Calculated properties

1. Mg5Ag5Ga2 (space group C2/m): r2SCAN ρ_calc 6.17 g/cc